r2SCAN run on ScSnF5 (C2/c) finished: volume per atom = 16.1 Å^3/atom
r2SCAN run on AlPt5Sc (P4/mmm) finished: second-order elastic constant C11 = 291 GPa, second-order elastic constant C12 = 165 GPa, second-order elastic constant C13 = 155 GPa, second-order elastic constant C33 = 255 GPa, second-order elastic constant C44 = 95.8 GPa, second-order elastic constant C66 = 121 GPa
r2SCAN+rVV10 run on Tl3YU2Te6 (C2/m) finished: abs(m_spin) on U (SOC) = 2.61 μ_B
r2SCAN run on PdRh4Sn3Sr2 (P-4m2) finished: volume per atom = 21.4 Å^3/atom
r2SCAN run on AuCsO8S2 (P2_1/c) finished: distance between the nearest sulfur and oxygen atoms = 1.43 Å, distance between the nearest gold and oxygen atoms = 2.00 Å, distance between the nearest cesium and oxygen atoms = 3.13 Å
r2SCAN run on CrGeKS3 (P2_1/m) finished: K 3p electron count per atom (filled states) = 6.0, occupied K 3p band center relative to the valence band maximum = -14.78 eV, Cr 3d electron count per atom (filled states) = 4.7, occupied Cr 3d band center relative to the valence band maximum = -2.73 eV, Ge 4s electron count per atom (filled states) = 1.6, occupied Ge 4s band center relative to the valence band maximum = -7.93 eV
r2SCAN run on lanthanum oxycyanamide (La2O2(CN2)) (P6_3/mmc) finished: compression modulus = 105 GPa
HSE06 run on SnTa3(PO4)6 (R3) finished: calculated minimum direct energy gap = 0.87 eV